Calculated properties

PBEsol on HSE06 geometries run on baddeleyite-type HfO₂, La_Hf–Cuᵢ pair, charge -1, spin 1/2, about C1 symmetry, nucleus: O with 1 Cu at 1.94 Å, 2 Hf at 2.09 to 2.10 Å and 1 La at 2.42 Å, 1.94 Å from the atom with the most spin (remark: this charge is never the stable one) finished: ¹⁷O isotropic hyperfine coupling constant = -23.3 MHz, ¹⁷O anisotropic HFCC A_aniso (A∥ = A_iso + 2A_aniso) = -12.7 MHz, electric quadrupole interaction constant eQV_zz/h of O-17 = 3.07 MHz, spin-up minus spin-down electron count in the atom's Voronoi cell = 0.081 electrons
a mean-field microkinetic model on optB88-vdW//rev-vdW-DF2 (worse than guessing on published processes) run on Ru thermal ALD on Ru(0001) with Ru(CO)₅ as the precursor and N₂H₄ as the co-reactant, doses: 10 Pa for 2 s then 100 Pa for 10 s, with 5 s purges (remark: this model missed its lab check; the model has no sink for the precursor's carbon, so any that stays limits growth; unlimited, CVD-like growth from an endless supply of gas, with solid C favoured) finished: net GPC (Ru, 200 °C) = 4700 atoms/nm²
HSE06 ΔSCF on r2SCAN geometries run on B1 MgO, B_Mg–N_O pair, charge 0, atom: N with 1 B at 1.41 Å and 5 Mg at 2.12 to 2.28 Å, part of the defect (remark: such values missed their lab check) finished: ΔE_B(N 1s) relative to N_O (q = -1) = 2.42 eV
r2SCAN ΔSCF on r2SCAN+rVV10 geometries run on clean β-Si₃N₄(0001) surface, C atom (in CHF; bonded to H and F, and to N of the surface) of reacted CHF3 (split into CHF (on N) and 2 × F (on Si)), surface coverage 0.67 nm⁻² (remark: not checked against measurements; the surface is metastable, as it has a lower form; other products may be lower) finished: initial-state C 1s binding-energy shift referenced to C with one H and 3 F neighbors in gas-phase CHF₃ = -1.28 eV
rev-vdW-DF2//r2SCAN+rVV10 run on initially unpassivated cobalt (0001) surface with hydrogen adsorbed to an areal density of 14.3 atoms/nm², reaction 1/2 H2(g) → H(surface), cell area 0.63 nm² (remark: r2SCAN+rVV10 missed its lab check) finished: average ΔE of reaction over the coverage range from zero to the present coverage = -0.49 eV, coverage-averaged reaction energy, 9.5 nm⁻² → this coverage = -0.36 eV
PBEsol on HSE06 geometries run on wurtzite AlN (P6₃mc, No. 186), Pd_Al defect, charge -2, spin 1/2, about Cs symmetry, nucleus: Al with 4 N at 1.81 to 1.91 Å, 3.2 Å from the atom with the most spin (remark: the isotropic part lacks core polarization) finished: isotropic hyperfine parameter a for ²⁷Al = 4.39 MHz, ²⁷Al anisotropic hyperfine constant b (A∥ = a + 2b) = 0.59 MHz
rev-vdW-DF2//r2SCAN+rVV10 run on initially bare WO₃(001) (monoclinic phase) + 3.7 HCl/nm² adsorbed, removal of one surface atom as H2O(g), cell area 1.08 nm² (remark: not checked against measurements; an upper bound) finished: lowest-energy removal cost among the sites examined, any ligands taken off the surface = 2.12 eV
LAK with a full core hole on r2SCAN geometries run on amorphous In-Ga-Zn-O (In:Ga:Zn = 1:2:1), O atom (neighbours In at 2.07 Å (which has 5 O), In at 2.09 Å (6 O), In at 2.12 Å (6 O)), sample 6, generated by quenching, no defect introduced, smeared by 1 eV, energy axis anchored to the peak position measured for ZnO (remark: such values missed their lab check; a learned potential made the glass) finished: photon energy at which the O K-edge absorption cross section first reaches 0.25 Mb = 531.42 eV, spectral centroid E_c of the oxygen K-edge absorption in the range 528 to 548 eV = 538.34 eV, energy position of peak 1 of 3 in the O K-edge X-ray absorption near-edge structure = 533.1 eV, energy of the 2nd of 3 peaks in the O K-edge XANES = 538.9 eV, O K-edge XAS peak energy E_peak (3rd of 3) = 540.3 eV
r2SCAN on r2SCAN+rVV10 geometries run on α-Al₂O₃ (0001) (hydroxylated, bridging OH: 15.3 nm⁻²), intact adsorbed Hf(NEt2)4, surface coverage 0.73 nm⁻² finished: ΔE_vac relative to the adsorbate-free surface = -0.13 eV
PBE0-D3(BJ)/SMD//B3LYP-D4 with no outer waters run on the aqueous conversion of [Ce(C6H4NO2)(H2O)7]²⁺ (capped square antiprismatic, doublet, ligand bound by 1 carboxyl O and 1 ring N) to [Ce(C6H4NO2)(H2O)8]²⁺ (capped square antiprismatic, doublet, ligand bound by 1 carboxyl O), balanced by liquid water; ligand, in any protonation state: picolinate (remark: not checked against measurements) finished: change in standard Gibbs free energy at 25 °C = 10.9 kJ/mol
DFT (PBEsol) run on α-cristobalite SiO2(101) with 4.9 single silanols per nm², band of the Hf-N stretch of N bonded to two C and Hf (mixed with the rock of CH3 bonded to N; symmetric N-C stretch of CH3 bonded to N; one mode per cell) at the reacting site after the step O-Hf(C5H5)(NMe2)2* → O-HfH(C5H5)(NMe2)* + MeN=CH2 (earlier: HfCp(NMe2)3 binds at O-H and loses NMe2 as HNMe2), 1.6 nm² cell (remark: not checked against measurements; the product may have lower forms) finished: IR intensity per cell from the dynamic dipole normal to the surface = 3.3 km/mol
DFT (r2SCAN) run on monoclinic Al₃YN₄ (Cm, No. 8), Ag_Al defect, ordered alloy, Wyckoff position 2a, coordinated by 4 N at an average distance of 1.96 Å (remark: the spin is unsure) finished: number of unpaired electrons (q = +4) = 0.0, number of unpaired electrons (q = +3) = 1, number of unpaired electrons (q = 0) = 2, number of unpaired electrons (q = -1) = 1, number of unpaired electrons (q = -2) = 0.0, local magnetic moment on the Ag atom in charge state +3, within its PAW sphere = 0.01 Bohr magnetons
DFT (r2SCAN) run on beta-Ga₂O₃, C_O–Zn_Ga pair, +3 charge state, on the oxygen site coordinated by 3 Ga at 1.84 to 1.94 Å and the gallium site coordinated by 4 O at 1.84 to 1.87 Å (remark: such values missed their lab check) finished: O 1s E_B(defective) − E_B(pristine) in the initial-state picture for an atom 3.5 Å from the defect centre = 0.82 eV, initial-state chemical shift of the O 1s binding energy with respect to the defect-free host, averaged over 2 atoms located 3.9 Å from the center of the defect = 0.87 eV, initial-state ΔE_B(O 1s), defective minus perfect crystal, for a single atom 4.0 Å from the defect centre (lower signed value of 2 site types there) = 0.86 eV, initial-state chemical shift of the oxygen 1s binding energy, referenced to the perfect lattice, for the atom with the higher value of 2 distinct kinds lying 4.0 Å from the centre of the defect = 1.54 eV, O 1s E_B(defective) − E_B(pristine) in the initial-state picture for an atom 4.3 Å from the defect centre = 1.34 eV
r2SCAN+rVV10 run on one Se atom on free-standing graphene with a divacancy whose 4 rim atoms each carry one H, translocation transition state finished: total spin magnetic moment = 0.00 Bohr magnetons
DFT (r2SCAN) run on diamond cubic Si, S_Si–Nᵢ pair, charge 0, Cs symmetry, local vibrational mode: the 2nd highest of 3 (remark: a nearby empty level may soften the modes too much; may depend on the cell's size and k-points) finished: harmonic ¹⁴N → ¹⁵N isotope shift for the defect N atom = -13.1 cm^-1, change in harmonic wavenumber when one silicon-28 atom 1.74 Å from the defect's nitrogen is replaced by silicon-30 = -6.9 cm^-1
r2SCAN + a Boltzmann size-effect model run on orthorhombic Ir₃Li (Imm2, No. 44), monocrystalline with (100) top facet, current flow in the plane of that facet and normal to [001], zero surface specularity (remark: not checked against measurements; its bulk resistivity comes from a calculation that missed its lab check) finished: film resistivity ρ at t = 5 nm, T = 295 K = 33.5 uOhm cm, film resistivity ρ at t = 10 nm, T = 295 K = 28.2 uOhm cm, film resistivity ρ at t = 20 nm, T = 295 K = 25.4 uOhm cm